Calculated properties

Fe$_{3}$CoB$_{4}$ (Pm), ε_[001] = +2%, uniaxial; r²SCAN+rVV10; density of states within about 0.2 eV of the Fermi energy 0.567 states/eV per atom; spin polarization ratio near the Fermi energy -30.47 %; maximum spin magnetic moment on a single atom 2.108 μ_B